Calculated properties

At the r2SCAN+rVV10//rev-vdW-DF2 level, the reaction Rh(acac)(cod)(g) → Rh(s) + cod(g) + 4/5 Hacac(g) + 3/10 C2H2(g) + 2/5 CO(g) (Hacac: acetylacetone (enol), acac: acetylacetonate, cod: 1,5-cyclooctadiene) (remark: this method missed its lab check, putting depositions too far uphill) shows an electronic reaction energy of 1.57 eV, a reaction free energy with each gas at 1 bar (200 °C) of 0.15 eV, a reaction free energy with each gas at 1 bar (300 °C) of -0.13 eV and a reaction free energy with each gas at 1 bar (400 °C) of -0.40 eV.
According to r2SCAN+rVV10//rev-vdW-DF2, the reaction Ru(acac)3(g) + BH3(g) → Ru(s) + BH2OC(CH3)(CHC(CH3)(O))(g) + 1/5 CHCCHCO(g) + 2.433 CH3CHCH2(g) + 19/10 CO2(g) (acac: acetylacetonate) (remark: this method missed its lab check, putting depositions too far uphill) has an electronic reaction energy of -0.64 eV, a reaction free energy with each gas at 1 bar (200 °C) of -3.56 eV, a reaction free energy with each gas at 1 bar (300 °C) of -4.14 eV and a reaction free energy with each gas at 1 bar (400 °C) of -4.71 eV.
According to r2SCAN+rVV10//rev-vdW-DF2, the reaction WO2Cl2(g) + 2 H2(g) + 2/3 NH3(g) → W(s) + 1/3 N2(g) + 2 HCl(g) + 2 H2O(g) (remark: this method missed its lab check, putting depositions too far uphill) has an electronic reaction energy of 1.22 eV, a reaction free energy with each gas at 1 bar (200 °C) of 0.87 eV, a reaction free energy with each gas at 1 bar (300 °C) of 0.77 eV and a reaction free energy with each gas at 1 bar (400 °C) of 0.66 eV.
At the rev-vdW-DF2 level, the reaction Ir(MeCp)(cod)(g) + 51/10 N2H4(g) → Ir(s) + 51/5 HCN(g) + 7 H2(g) + 19/5 CH4(g) (cod: 1,5-cyclooctadiene) (remark: this method missed its lab check, putting depositions too far uphill) shows an electronic reaction energy of 8.29 eV, a reaction free energy with each gas at 1 bar (200 °C) of -4.91 eV, a reaction free energy with each gas at 1 bar (300 °C) of -7.12 eV and a reaction free energy with each gas at 1 bar (400 °C) of -9.35 eV.